Computed values

Formula, Space group, Method, Magnetic moment [μB per atom]
FeZnGaGe (iron zinc gallium germanide), P42nm, r²SCAN, 0.00